Simulation summary

orthorhombic tantalum(V) nitride, substitutional Cl on the N site (Cl_N), on the 8f site with 3 Ta neighbours at a mean 2.01 Å | r²SCAN | Bader charge of the Cl atom (defect charge +2): -0.67 e
2H-tungsten disulfide (P6₃/mmc), Cl at an interstitial site (Clᵢ) | r2SCAN+rVV10 | Bader charge of the Cl atom (defect charge +1): -0.18 e | Bader charge of the Cl atom (defect charge -1): -0.49 e
ceria (CeO₂), substitutional Cl on the O site (Cl_O) | r²SCAN | Bader charge of the Cl atom (defect charge +1): -0.60 e
wurtzite GaN (P63mc), Cl on N's site | r²SCAN | Bader charge of the Cl atom (defect charge +2): -0.66 e